Simulation summary

Task: estimate the r2SCAN+rVV10 result for Li2VF6 in Pnma, #62.
Answer: density 3.11 g/cm³, energy above competing phases 37 meV/atom and cohesive energy 4.70 eV/atom

Q: What does HSE06 give for KBa3Sn2TaO10 in I4mm?
A: The computed band gap is 2.8 eV.

Q: What does HSE06 give for CaCd2F6 in P-3m1?
A: The computed least direct gap is 6.34 eV and the computed band gap with spin-orbit coupling is 5.96 eV.

Task: estimate the r²SCAN result for BaGeC in R-3m.
Answer: formation energy -0.3 eV/atom

Task: estimate the r2SCANh result for Mg2TiO3 in P-6m2.
Answer: volume 9 Å³/atom

Task: estimate the r2SCAN+D4 result for V2O5 in C2/m, #12.
Answer: shear modulus 27.9 GPa and Young's modulus 71.6 GPa

Q: What does r²SCAN give for neutral V_{O} in InAlO3 in R3c, #161?
A: The change of the net moment by a vacancy is 0.00 μB.

Task: estimate the GW (G₀W₀@r2SCAN) result for K9Sb3H5Br in P1, #1 (start: r²SCAN).
Answer: computed band gap 3.6 eV

Task: estimate the r2SCAN+rVV10 result for Ac3IrC4 in C2/m, #12.
Answer: volume 20 Å³/atom

Task: estimate the r2SCAN+U result for ZnMo2O4 in P2, #3.
Answer: density 6.17 g/cm³ and energy above competing phases 192 meV/atom

Task: estimate the r²SCAN result for GaClF2 in P4/ncc, #130.
Answer: mean electron effective mass 0.48 m_e

Task: estimate the HSE06, as a correction to r2SCAN result for the (01-12) surface of Ac2O3 in R-3c, #167.
Answer: ionisation energy by HSE06 at the most stable face 4.26 eV and electron affinity by HSE06 -0.08 eV